Calculated properties

cubic TaFeCo$_4$ (No. 216), substitutional Nb impurity at the Ta site, 1-in-4 replacement
functional: DFT-PBEsol
density of states within about 0.4 eV of the Fermi energy: 1.275 states/eV per atom
spin polarization near E$_F$: -53.39 %
total spin moment per cell: 25.12 μ_B
largest on-site spin moment: 2.608 μ_B

La2PTe (Pmmn)
functional: r²SCAN+D4
density of states within about 0.4 eV of the Fermi energy: 0.392 states/eV per atom

YRuCo2Ga4 (R-3m), Sn substituting for Ga (13-fold site), 1 in 16
functional: r²SCAN+SOC
density of states within about 0.4 eV of the Fermi energy: 0.518 states/eV per atom

monoclinic CdIn$_4$Sn$_4$ (No. 8)
functional: DFT (LDA)
density of states within about 0.4 eV of the Fermi energy: 0.477 states/eV per atom

tetragonal Sr$_2$ZnGa$_4$Ge$_3$ (No. 115)
functional: DFT-PBEsol
density of states within about 0.4 eV of the Fermi energy: 0.300 states/eV per atom

Hf2Zn2Ga (P4/mbm), Sn substituting for Ga, 1 in 6
functional: DFT-r2SCAN
density of states within about 0.4 eV of the Fermi energy: 0.442 states/eV per atom

hexagonal Nb$_2$MoN$_3$ (No. 187), neutral Mo-on-Nb antisite defect (site 2 of 3), 48-atom host supercell
functional: HISS
density of states within about 0.4 eV of the Fermi energy: 0.362 states/eV per atom

monoclinic ordered Sn$_{0.375}$Ge$_{0.5625}$Si$_{0.0625}$ (No. 8), neutral Sn-site vacancy (site 1 of 6), 32-atom host supercell
functional: DFT-r2SCAN
density of states within about 0.4 eV of the Fermi energy: 0.191 states/eV per atom

Ta4AlC3 (P63/mmc)
functional: r²SCAN-L
density of states within about 0.4 eV of the Fermi energy: 0.320 states/eV per atom

hexagonal tricobalt nitride (Co$_3$N) (No. 182)
functional: WC
density of states within about 0.4 eV of the Fermi energy: 1.235 states/eV per atom
spin polarization near E$_F$: -42.64 %
largest on-site spin moment: 0.840 μ_B

B2 VRu, substitutional Mn impurity at the vanadium site, 1-in-16 replacement
functional: r²SCAN+rVV10
remark: doubtful: the cells may be in different spin or electronic states, so their differences needn't come from the stated change
density of states within about 0.4 eV of the Fermi energy: 0.952 states/eV per atom
total spin moment per cell: 14.96 μ_B

tetragonal YHfPt$_6$ (No. 123)
functional: DFT-PBEsol
density of states within about 0.4 eV of the Fermi energy: 0.487 states/eV per atom

orthorhombic Ir$_3$Rh$_3$Al$_2$ (No. 47)
functional: DFT-PBEsol
density of states within about 0.4 eV of the Fermi energy: 0.919 states/eV per atom

tetragonal SrAgIn$_2$Sn (No. 107), neutral Ag interstitial, 25-atom host supercell
functional: DFT-PBEsol
density of states within about 0.4 eV of the Fermi energy: 0.289 states/eV per atom

tetragonal HfRhNi$_2$ (No. 123), neutral C interstitial, 32-atom host supercell
functional: DFT-PBEsol
density of states within about 0.4 eV of the Fermi energy: 0.582 states/eV per atom
total spin moment per cell: 0.000 μ_B
largest on-site spin moment: 0.000 μ_B

tetragonal titanium trialuminide (TiAl$_3$) (No. 139), substitutional Mg impurity at the Ti site (site 1 of 2), x_Mg = 12.5%
functional: DFT-r2SCAN
density of states within about 0.4 eV of the Fermi energy: 0.362 states/eV per atom